DFT results

clean Pd(111), surface Pd atom (bonded to H and 9 Pd, and to Si of the adsorbate; 0.1 Å above the adsorbate-free surface's top heavy atom) beside reacted SiHCl3 (split into Cl3Si (on Pd) and H (on Pd)), at a coverage of 0.95/nm² by PBEsol ΔSCF on r2SCAN+rVV10 geometries (remark: its lab check passed, but had no case like this; other products may be lower) → Pd 3d5/2 core-level binding energy relative to E_F (calibrated against one experimental peak) 335.41 eV, ΔE_B(Pd 3d5/2) relative to the substrate line 0.33 eV
α-cristobalite SiO2(101) with 4.9 single silanols per nm², Pd atom (in a molecule with no bond to the surface; bonded to 4 O) of intact adsorbed Pd(acac)2, coverage 0.61 per nm² by r2SCAN ΔSCF on r2SCAN+rVV10 geometries (remark: its lab check passed, but had no case like this; its calibration, in a metal, may not carry over; less sure for a transition metal in a compound) → Pd 3d5/2 binding energy (referenced to the vacuum level of the adsorbate-free surface, calibrated to one measured line) 344.03 eV